Simulation summary

C$_{10}$H$_{8}$Cu$_{3}$I$_{3}$N$_{2}$S in P$\bar{1}$ / hybrid DFT (HSE06) / theoretical energy gap 2.1 eV
Ni$_{2}$Y$_{3}$La$_{2}$ in C2/m / DFT (r2SCAN) / electronic DOS at the Fermi energy 0.93 per eV per atom
RbY3F10 in Fm-3m / DFT (r2SCAN) / slope of E$_{g}$ versus pressure 0.2 meV/GPa / theoretical dE_g/d ln V -0.02 eV / theoretical volume deformation potential of the minimum direct band gap -0.02 eV / bulk modulus (K) 95.8 GPa
SnTiMg$_{2}$O$_{6}$ in R3 / r2SCAN+SOC / E$_{g}$ (r2SCAN+SOC) 3.69 eV
IrCoMnTa in Pmmm / DFT (r2SCAN) / Im ε$_{inter}$ at ħω = 3 eV 25 / Im ε$_{inter}$ at ħω = 5 eV 14
C16H18O2 in Fdd2 / r2SCAN+rVV10 shifted to the HSE06 gap / static refractive index n(0) 1.75 / optical permittivity ε$_{opt}$ 3.06 / refractive index at a wavelength of 589 nm 1.80 / birefringence in the long-wavelength limit 0.236 / birefringence at a wavelength of 589 nm 0.275 / Abbe coefficient 20
ordered Pd$_{3}$In$_{0.5}$Al$_{0.5}$ in P4/mmm / DFT (r2SCAN) / free-carrier plasma energy without interband screening 5.21 eV / unscreened plasma energy (minimum over polarisation directions) 5.10 eV / quasi-static Q$_{LSPR}$ (−ε$_{1}$/ε$_{2}$) at 633 nm 0.17 / α$_{s}$ (opaque sample) 37 % / fraction of daylight transmitted by a 10-nm-thick film 17 % / width of the hyperbolic region 0.00 eV
CoCr$_{3}$V$_{4}$ in Pmmm / DFT (r2SCAN) / plasma energy 4.29 eV / root mean square (RMS) electron velocity on the Fermi surface 4.34 ×10⁵ m/s / ρ·λ 12.8 ×10⁻¹⁶ Ω m² / smallest principal plasma frequency 4.05 eV / maximum plasma frequency 4.43 eV / product of resistivity and electron mean free path along the most favourable axis 11.8 ×10⁻¹⁶ Ω m²